First-principles data

Task: estimate the r²SCAN+D3(BJ) result for GaN5O14 [I-4] (+1.5% biaxial strain in the (001) plane).
Answer: strain normal to the (001) plane -1.292 %

Task: estimate the LDA result for rutile-type tungsten dioxide (-1.5% biaxial strain in the (001) plane).
Answer: strain normal to the (001) plane 1.101 %

Task: estimate the r2SCAN result for TaVRu2 [P4/mmm, No. 123] (-1.5% biaxial strain in the (001) plane).
Answer: strain normal to the (001) plane 1.711 %

Q: What does PBE give for Fe3CoNi2 [P4/mmm] (-1% biaxial strain in the (001) plane)?
A: The strain normal to the (001) plane is 1.146 %.

Task: estimate the PBEsol result for InAlSb2 [P-4m2, No. 115] (-2.25% biaxial strain in the (001) plane).
Answer: strain normal to the (001) plane 2.378 %